At the r²SCAN+SOC level, tetragonal ZnCuLa₄ (P4/mmm) (remark: doubtful: it includes the strain energy of another functional's geometry) shows an energy of formation of -0.14 eV/atom.